DFT results

Task: estimate the DFT (r2SCAN) result for Ce3Os4Ge13 in P42mc.
Answer: first-neighbor distance r(Os–Ge) 2.50 Å, shortest Ge–Ge distance 2.58 Å and first-neighbor distance r(Ce–Ge) 3.10 Å

Task: estimate the DFT (r2SCAN) result for intermetallic Ag2Au2Zn in C2/c.
Answer: mean Bader basin volume V_Bader of Ag 16.1 Å3, mean Bader basin volume V_Bader of Au 19.6 Å3 and mean Bader basin volume V_Bader of Zn 12.5 Å3

Task: estimate the DFT (r2SCAN) result for the barium scandium ruthenium oxide Ba3ScRu2O9 in P-3m1.
Answer: mean Bader basin volume V_Bader of Ba 20.9 Å3, mean Bader basin volume V_Bader of Sc 8.2 Å3, mean Bader basin volume V_Bader of Ru 10.1 Å3 and mean Bader basin volume V_Bader of O 12.0 Å3

Task: estimate the DFT (r2SCAN) result for the tantalum manganese silicide Ta3Mn8Si in P3m1.
Answer: mean Bader basin volume V_Bader of Ta 15.4 Å3, mean Bader basin volume V_Bader of Mn 12.4 Å3 and mean Bader basin volume V_Bader of Si 16.6 Å3

Task: estimate the DFT (r2SCAN) result for intermetallic ScZr2Cu3 in P4/mmm.
Answer: d(log moment)/d(log volume) 0.21 and bulk modulus (K) 113 GPa

Task: estimate the DFT (r2SCAN) result for Sc8Ge3SeS4 in R-3m.
Answer: mean Bader basin volume V_Bader of Sc 11.1 Å3, mean Bader basin volume V_Bader of Ge 29.2 Å3, mean Bader basin volume V_Bader of Se 28.2 Å3 and mean Bader basin volume V_Bader of S 26.2 Å3

Task: estimate the r²SCAN shifted to the HSE06 gap result for the barium silver tantalum oxide Ba2AgTaO6 in Fm-3m.
Answer: α at 589 nm (direct transitions only) 120 per μm and ideal solar conversion efficiency of a 0.5 micron thick PV cell without phonon-assisted absorption 26.1 %

Q: What does r²SCAN+U+rVV10 give for C10H18MnN4O10 in C2/m?
A: The hole effective mass along [001] is 7.3 m_e.

Task: estimate the DFT (r2SCAN) result for intermetallic FeNi4Pt in Cmmm.
Answer: Re εr at 633 nm wavelength -11 and imaginary part of the relative permittivity at 633 nm 29

Q: What does DFT (r2SCAN) give for intermetallic Sr2Pd3PtZn4 in P-4m2?
A: The ε2^inter(0.5 eV) is 83, the ε2^inter(0.75 eV) is 65, the ε2^inter(1 eV) is 48, the ε2^inter(1.25 eV) is 34, the ε2^inter(1.5 eV) is 25 and the ε2^inter(2 eV) is 13.

Task: estimate the r²SCAN+U result for the lithium indium molybdenum oxide LiInMo3O8 in P3m1.
Answer: in-plane electron effective mass m*ab 4.2 m_e and effective electron mass in the c direction 7.2 m_e

Task: estimate the r²SCAN+rVV10 result for C12H11CuIN3O in P-1.
Answer: stiffness coefficient c44 5.7 GPa, stiffness coefficient c55 4.9 GPa, stiffness coefficient c66 9.4 GPa, stiffness coefficient c14 1.1 GPa, stiffness coefficient c15 2.1 GPa and stiffness coefficient c16 3.6 GPa